Simulation summary

With MS-B86bl, we obtain for Sb2Ga2Se3Te3 (P2/m) an electronic density of states near the Fermi level (within about 0.2 eV) of 0.347 states/eV per atom.

With GGA-PBEsol, we obtain for Sn₂Si₂CGe₃ (Cmm2, no. 35) an electronic density of states near the Fermi level (within about 0.2 eV) of 0.203 states/eV per atom.

Calculations on MoTa₂S₄Se₂ (P3m1, no. 156) with BEEF-vdW yield an electronic density of states near the Fermi level (within about 0.2 eV) of 0.631 states/eV per atom.

With HSE06, we obtain for TaCo4Al5 (P4/mmm) (-0.5% biaxial strain in the (001) plane) an electronic density of states near the Fermi level (within about 0.2 eV) of 0.262 states/eV per atom, a strain energy per atom of 0.761 meV atom⁻¹ and a mean in-plane normal stress in the tension-positive convention of -2.063 GPa.

With SOGGA, we obtain for Pd₅V (Cmmm, no. 65) (-0.8% biaxial strain parallel to (100)) an electronic density of states near the Fermi level (within about 0.2 eV) of 1.017 states/eV per atom, a spin polarisation of the electronic states near the Fermi level of 18.75 %, a largest on-site spin moment of 0.392 Bohr magnetons, a strain energy per atom of 1.400 meV atom⁻¹ and a mean in-plane normal stress in the tension-positive convention of -2.018 GPa.

Calculations on CuSr (R-3m, no. 166) with SCAN+rVV10 yield an electronic density of states near the Fermi level (within about 0.2 eV) of 0.542 states/eV per atom and a mean Fermi velocity ⟨v_F⟩ of 5.296 10⁵ m/s.

With r²SCAN, we obtain for Cu₈Ge (I4/mmm, no. 139) an electronic density of states near the Fermi level (within about 0.2 eV) of 0.271 states/eV per atom.

With GGA-PBEsol, we obtain for Nb₃B₂ (P4/mbm, no. 127) (-1.2% biaxial strain parallel to (001)) an electronic density of states near the Fermi level (within about 0.2 eV) of 0.264 states/eV per atom, a strain energy per atom of 6.818 meV atom⁻¹ and a mean in-plane normal stress in the tension-positive convention of -6.907 GPa.